| Formula | Case | Method | Remark | Result |
|---|---|---|---|---|
| a-Al₂O₃ (7.2 OH/nm²) | reaction O-H* + MoCl5 → O-MoCl4* + HCl at a full inhibitor layer of ethanol (bound by EtOH + OH* → C2H5O* + H2O; 5.4 per nm²), 1.11 nm² cell, gas at 10 Pa | transition-state theory on HSE06-D3(BJ)//r2SCAN+rVV10 | not checked against measurements; from a constrained structure, not a true saddle; one patch of a glass that a learned potential made; the slab has a lower form; with estimated vibrations | log10 of the site-normalised net rate (s⁻¹) at 250 °C, parallel reactions not considered -13.2; log10 of the site-normalised net rate (s⁻¹) at 400 °C, parallel reactions not considered -10.8; log10 of the site-normalised net rate (s⁻¹) at 550 °C, parallel reactions not considered -9.2 |
| Cu₂O(100) slab with 5.6 bridge-bonded OH per nm² (native Cu oxide model) | reaction O-H* + HfCl4 → O-HfCl3* + HCl, 1.43 nm² cell, gas at 10 Pa | transition-state theory on r2SCAN+rVV10 | this method missed its lab check on sticking probabilities; with estimated vibrations | log10 of the site-normalised net rate (s⁻¹) at 150 °C, parallel reactions not considered 3.3; log10 of the site-normalised net rate (s⁻¹) at 250 °C, parallel reactions not considered 4.1; log10 of the site-normalised net rate (s⁻¹) at 350 °C, parallel reactions not considered 4.1; log10 of the site-normalised net rate (s⁻¹) at 450 °C, parallel reactions not considered 4.0 |
| pristine TiN(100) | reaction [C4H9O3P]H* + RuO4 → [C4H9O3P]ORuO2(OH)* at a full inhibitor layer of butylphosphonic acid (bound by BuPO3H2 → PC4H10O3* + ½ H2; 5.6 per nm²), 1.78 nm² cell, gas at 10 Pa | transition-state theory on rev-vdW-DF2//r2SCAN+rVV10 | not checked against measurements; an unconfirmed saddle; its electronic state is in doubt; the adsorbed precursor is ionized, so this holds only at about one per cell; with estimated vibrations | log10 of the site-normalised net rate (s⁻¹) at 150 °C, parallel reactions not considered -9.4; log10 of the site-normalised net rate (s⁻¹) at 250 °C, parallel reactions not considered -7.7; log10 of the site-normalised net rate (s⁻¹) at 350 °C, parallel reactions not considered -6.5 |
| clean (110) facet of Mo | reaction Mo(MeCp)(CO)2(NO) → O* + C8H7MoNO2* (Mo(MeCp)(CO)2(NO) = dicarbonyl(methylcyclopentadienyl)(nitrosyl)molybdenum) at a full inhibitor layer of bis(dimethylamino)dimethylsilane (bound by SiMe2(NMe2)2 → SiC6H17N2* + ½ H2; 2.0 per nm²), 1.54 nm² cell, gas at 10 Pa | transition-state theory on optB88-vdW//r2SCAN+rVV10 | not checked against measurements; a spectator ligand has slipped on or left its metal; from a constrained structure, not a true saddle; the inhibitors move aside, over an unknown barrier; the top may be a constrained point on the way into the layer; with estimated vibrations | log10 of the site-normalised net rate (s⁻¹) at 150 °C, parallel reactions not considered 1.7; log10 of the site-normalised net rate (s⁻¹) at 250 °C, parallel reactions not considered 1.0; log10 of the site-normalised net rate (s⁻¹) at 350 °C, parallel reactions not considered 0.5 |
| methyl-functionalized amorphous SiO₂ (model of SiOCH) with 2.8 Si-CH₃/nm² and 1.4 OH/nm² | reaction O-H* + SiH(NMe2)3 → O-Si(NMe2)3* + H2 (SiH(NMe2)3 = tris(dimethylamino)silane), 1.45 nm² cell, gas at 10 Pa | transition-state theory on r2SCAN+rVV10 | this method missed its lab check on sticking probabilities; one patch of a glass that a learned potential made; the slab may have a lower form; with estimated vibrations | log10 of the site-normalised net rate (s⁻¹) at 150 °C, parallel reactions not considered -14.3; log10 of the site-normalised net rate (s⁻¹) at 250 °C, parallel reactions not considered -12.2; log10 of the site-normalised net rate (s⁻¹) at 350 °C, parallel reactions not considered -10.7; log10 of the site-normalised net rate (s⁻¹) at 450 °C, parallel reactions not considered -9.7 |
| clean (0001) facet of Ru | reaction Hf(NEtMe)4 → Hf(NEtMe)3* + NEtMe* (Hf(NEtMe)4 = tetrakis(ethylmethylamido)hafnium) at a full inhibitor layer of acetylacetone (enol) (bound by Hacac → C5H7O2* + ½ H2; 2.5 per nm²), less one molecule per cell,, 1.57 nm² cell, gas at 10 Pa | transition-state theory on r2SCAN+rVV10 | not checked against measurements; from a constrained structure, not a true saddle; other bonds change too; the product can fall back, so it assumes a further step that takes 1 s; with estimated vibrations | log10 of the site-normalised net rate (s⁻¹) at 150 °C, parallel reactions not considered -11.6; log10 of the site-normalised net rate (s⁻¹) at 250 °C, parallel reactions not considered -13.3; log10 of the site-normalised net rate (s⁻¹) at 350 °C, parallel reactions not considered -14.4 |
| clean (110) facet of W | reaction Hf(NMe2)4 → C8H23HfN4* + H* (by C-H scission; Hf(NMe2)4 = tetrakis(dimethylamido)hafnium) at a full inhibitor layer of HCOOH (bound by HCOOH → CHO2* + ½ H2; 7.4 per nm²), 1.48 nm² cell, gas at 10 Pa | transition-state theory on optB88-vdW//r2SCAN+rVV10 | not checked against measurements; assumes that the H is carried off; the inhibitors move aside, over an unknown barrier; with estimated vibrations | log10 of the site-normalised net rate (s⁻¹) at 150 °C, parallel reactions not considered -5.0; log10 of the site-normalised net rate (s⁻¹) at 250 °C, parallel reactions not considered -5.4; log10 of the site-normalised net rate (s⁻¹) at 350 °C, parallel reactions not considered -5.6 |
| NH₂/NH-terminated amorphous Si₃N₄ (4.3 NH₂/nm², 4.3 NH/nm²) | reaction [C2H3O2]* + MoO2Cl2 → Cl* + [C2H3O2]MoO2Cl at a full inhibitor layer of acetic acid (bound by AcOH + NH2* → C2H3O2* + NH3; 4.3 per nm²), 1.16 nm² cell, gas at 10 Pa | transition-state theory on ωB97M-V//r2SCAN+rVV10 | not checked against measurements; from a constrained structure, not a true saddle; its edge-sharing tetrahedra may be unusually reactive; one patch of a glass that a learned potential made; the slab has a lower form; with estimated vibrations | log10 of the site-normalised net rate (s⁻¹) at 250 °C, parallel reactions not considered -7.9; log10 of the site-normalised net rate (s⁻¹) at 400 °C, parallel reactions not considered -6.2; log10 of the site-normalised net rate (s⁻¹) at 550 °C, parallel reactions not considered -5.0 |